First-principles data

compound  symmetry  system  method  result  experiment
Hf3TiN4  Pm-3m  -  GGA-PBEsol  atomic volume 11 Å³ per atom  -
trigonal tellurium  -  (10-10)-plane biaxial strain: -1%  LDA (VWN)  theoretical energy gap 0.0 eV  unstrained Te (P3121): band gap 0.33 eV (298 K)